Simulation summary

* TiRu₇O₁₆ in No. 71: r2SCAN resistivity times mean free path along worst axis 35.0 ×10⁻¹⁶ Ω m², spin polarisation of current -18 %
* ZnCl₂·3H₂O in No. 2: r2SCAN+rVV10 electron density of states mass 0.44 m_e, effective density of conduction states at 300 K 7.3e+18 per cm³, distance to the next conduction band 0.85 eV, hole mass 3.2 m_e, hole density of states mass 4.6 m_e, effective density of valence states at 300 K 2.5e+20 per cm³
* MnFeB₂ in No. 38: r2SCAN shear modulus 188 GPa, Young's modulus 446 GPa, Poisson ratio 0.19, density 6.62 g/cm³, hydrostatic bulk modulus 238 GPa, universal anisotropy index 0.13
* C₂₂H₁₈N₄O₄ in No. 2: HSE06 calculated least direct gap 2.43 eV, calculated band gap with spin-orbit coupling 2.33 eV
* Sc₂MgIn₅ in No. 55: r2SCAN resistivity times mean free path along worst axis 20.4 ×10⁻¹⁶ Ω m²
* In(IO₃)₂(OH)·H₂O in No. 2: r2SCAN+rVV10 electron mass (at 12° from c) 0.61 m_e, electron mass (at 23° from [110]) 1.4 m_e, electron mass (at 7° from [1−10]) 7.9 m_e
* Ag₄Au₄In₃ in No. 71: r2SCAN states at the Fermi level per eV per atom of its element (Ag 4d) 0.048, states at the Fermi level per eV per atom of its element (Au 5d) 0.075, states at the Fermi level per eV per atom of its element (In 5s) 0.18, states at the Fermi level per eV per atom of its element (In 5p) 0.33
* LaTaO₄ in No. 61: r2SCAN gap slope with pressure -28.0 meV/GPa, calculated gap slope with log volume 4.26 eV, hydrostatic bulk modulus 152 GPa
* La₂CrNi₃As₄ in No. 115: r2SCAN bulk modulus 110 GPa
* CaMg₂In₅ in No. 139: r2SCAN unscreened plasma energy of free electrons 6.99 eV, least unscreened plasma energy over polarisations 6.20 eV, lowest plasmon 11.48 eV, plasmonic quality −ε1/ε2 at 633 nm 1.4, sunlight absorbed by an opaque piece 17 %, daylight through a 10 nm film 18 %
* Ba₄PtN in No. 12: r2SCAN+rVV10 elastic constant (C46) -0.8 GPa
* Y₃RhIr₂InSn₂ in No. 38: r2SCAN absorption of a small sphere in water (400 to 700 nm) 14 μm²/μm³, absorption of a small sphere in water (700 to 1350 nm) 6.8 μm²/μm³
* BaInAl in No. 62: r2SCAN calculated band gap 0.0 eV
* Na₄Sc₃NpSe₈ in No. 166: r2SCAN sizes of spin moments (with spin-orbit coupling, Np) 3.51 μB
* Ca₂MgSn₂ in No. 127: r2SCAN bulk modulus 43 GPa
* Na₂Ca₂IrO₆ in No. 12: r2SCAN hole mass (along b) 11 m_e, hole mass (at 3° from a) 15 m_e, hole mass (at 3° from the normal to the ab plane) 48 m_e
* CsRbPtS₂ in No. 44: r2SCAN+rVV10 energy of formation -1.1 eV/atom
* Fr₃Mn₂Cl₇ in No. 139: r2SCAN+U+rVV10 mean Bader charge (Fr) 0.88 e, mean Bader charge (Mn) 1.47 e, mean Bader charge (Cl) -0.79 e
* BaPd₆As₂ in No. 123: r2SCAN interband ε2 (0.5 eV) 47, interband ε2 (0.75 eV) 50, interband ε2 (1 eV) 36, interband ε2 (1.25 eV) 29, interband ε2 (1.5 eV) 28, interband ε2 (2 eV) 20
* HfZrCSe in No. 186: r2SCAN reflectance (450 nm) 35 %, reflectance (550 nm) 44 %, reflectance (633 nm) 51 %, reflectance (650 nm) 53 %
* SrYCr₂O₈ in No. 22: r2SCAN+U shifted to the HSE06 gap calculated onset above band gap 0.25 eV, onset of direct absorption at 10 per μm 1.77 eV, direct absorption at 589 nm 2.7 per μm, efficiency of an ideal solar cell 0.5 μm thick by direct absorption 16.5 %
* Y₂MnCoSi₂C in No. 8: r2SCAN log moment slope with log volume 4.08, hydrostatic bulk modulus 112 GPa
* cubic perovskite BaNpO₃: r2SCAN+U volume 18 Å³/atom
* PrMn₆Sn₆ in No. 71: r2SCAN (remark: 4f levels left out) calculated band gap 0.0 eV